r2SCAN+U gives cubic Cs2NaCeF6 (cesium sodium cerium fluoride) (space group Fm-3m) a net magnetic moment of 0.10 μB per atom. r2SCAN predicts that rhombohedral CsEu(SeO4)2 (space group R-3) has a volume of 18.6 Å³ per atom. r2SCAN predicts that rhombohedral Sc3Se2 (scandium selenide) (space group R-3m) has a density of 4.45 g/cm³. r2SCAN predicts that orthorhombic ScCoIr2B2 (scandium cobalt iridium boride) (space group Cmmm) has a states at Fermi level with spin-orbit coupling of 0.23 per eV per atom and a cohesive energy with spin-orbit coupling of 6.27 eV/atom. r2SCAN predicts that tetragonal intermetallic Ta2VMn (space group P4/mmm) has a quadrupole coupling size (V) of 1.11 MHz, a highest NQR line (V) of 0.237 MHz, a field gradient Vzz (Mn) of 1.26 ×10²¹ V/m², a field gradient's asymmetry (Mn) of 0.00, a quadrupole coupling size (Mn) of 10.1 MHz and a highest NQR line (Mn) of 3.02 MHz. r2SCAN gives hexagonal NaRh6Si4 (sodium rhodium silicide) (space group P-6m2) a plasma frequency of 2.83 eV, a rms Fermi velocity of 3.75 ×10⁵ m/s, a resistivity times mean free path of 27.0 ×10⁻¹⁶ Ω m², a lowest plasma frequency of 2.53 eV, a highest plasma frequency of 3.36 eV and a resistivity times mean free path along best axis of 20.9 ×10⁻¹⁶ Ω m². r2SCAN predicts that SmAuAl (space group Pnma) has a shear modulus of 44.9 GPa, a Young's modulus of 116 GPa, a Poisson ratio of 0.30, a density of 9.61 g/cm³, a hydrostatic bulk modulus of 94.9 GPa and a universal anisotropy index of 0.33. r2SCAN+rVV10 predicts that Zr4AsTe5 (space group C2/m) has a reflectance (450 nm) of 30 %, a reflectance (550 nm) of 40 %, a reflectance (633 nm) of 48 % and a reflectance (650 nm) of 49 %. r2SCAN+rVV10 predicts that orthorhombic CsNiPu2Se4 (cesium nickel plutonium selenide) (space group Cmcm) has an electrons per atom (filled shells, Cs 5p) of 6.0, a band centre from the Fermi level (filled shells, Cs 5p) of -8.89 eV, an electrons per atom (filled shells, Ni 3d) of 8.7, a band centre from the Fermi level (filled shells, Ni 3d) of -1.87 eV, an electrons per atom (filled shells, Pu 6d) of 2.1 and an electrons per atom (filled shells, Pu 5f) of 5.4. r2SCAN+U+rVV10 shifted to the HSE06 gap predicts that triclinic CoPO3F·3H2O (space group P-1) has a refractive index at long wavelengths of 1.55, an electronic permittivity of 2.42, a refractive index at 589 nm of 1.57, a birefringence at long wavelengths of 0.036, a birefringence at 589 nm of 0.038 and a Abbe number of 75. r2SCAN gives rhombohedral CaMg2Pd2Ge2 (calcium magnesium palladium germanide) (space group R-3m) a plasma frequency of 4.69 eV, a rms Fermi velocity of 4.08 ×10⁵ m/s, a resistivity times mean free path of 14.5 ×10⁻¹⁶ Ω m², a lowest plasma frequency of 1.36 eV, a highest plasma frequency of 5.66 eV and a resistivity times mean free path along best axis of 10.4 ×10⁻¹⁶ Ω m². r2SCAN+rVV10 predicts that rhombohedral Ca3Y3AgTe8 (calcium yttrium silver telluride) (space group R-3m) has a theoretical least direct gap with spin-orbit coupling of 0.22 eV. r2SCAN gives orthorhombic intermetallic Mg3AuZn (space group Imma) an electrons per atom (filled shells, Au 5d) of 9.8, a band centre from the Fermi level (filled shells, Au 5d) of -5.19 eV, an electrons per atom (filled shells, Zn 3d) of 10 and a band centre from the Fermi level (filled shells, Zn 3d) of -7.55 eV. r2SCAN+U predicts that Cr2P2O7 (space group C2/m) has a mean electron effective mass of 2.60 electron masses. r2SCAN+rVV10 gives RbSiAsS4 (space group P21/m) a nearest neighbours (Si–S) of 2.04 Å, a nearest neighbours (As–S) of 2.30 Å and a nearest neighbours (Rb–S) of 3.29 Å. r2SCAN+rVV10 gives hexagonal SrMo6Te6 (strontium molybdenum telluride) (space group P-6) an interband ε2 (3 eV) of 16 and an interband ε2 (5 eV) of 12. r2SCAN gives orthorhombic intermetallic Mg5Pt (space group Cmcm) a reflectance (450 nm) of 79 %, a reflectance (550 nm) of 83 %, a reflectance (633 nm) of 84 % and a reflectance (650 nm) of 84 %. r2SCAN predicts that cubic Y2Pd6B (yttrium palladium boride) (space group Fm-3m) has a states at the Fermi level of 1.07 per eV per atom. HSE06 predicts that rhombohedral LiCa3RuO6 (lithium calcium ruthenium oxide) (space group R-3c) has a theoretical least direct gap of 2.85 eV. r2SCAN predicts that cubic intermetallic V6IrAl (space group Pm-3) has an interband ε2 (0.5 eV) of 110, an interband ε2 (0.75 eV) of 63, an interband ε2 (1 eV) of 59, an interband ε2 (1.25 eV) of 58, an interband ε2 (1.5 eV) of 49 and an interband ε2 (2 eV) of 30. r2SCAN gives Hf4NbSn3 (space group I4/mcm) an interband ε2 (0.5 eV) of 51, an interband ε2 (0.75 eV) of 41, an interband ε2 (1 eV) of 28, an interband ε2 (1.25 eV) of 23, an interband ε2 (1.5 eV) of 19 and an interband ε2 (2 eV) of 15. HSE06 predicts that AlV2Se4 (space group Fd-3m) has a theoretical band gap of 0.52 eV. HSE06 predicts that rhombohedral Na3CoGa3O8 (sodium cobalt gallium oxide) (space group R-3m) has a sizes of the largest moments within atomic spheres (Co) of 1.08 μB. r2SCAN gives rhombohedral ScRh3Si7 (scandium rhodium silicide) (space group R-3c) a formation energy of -0.66 eV per atom.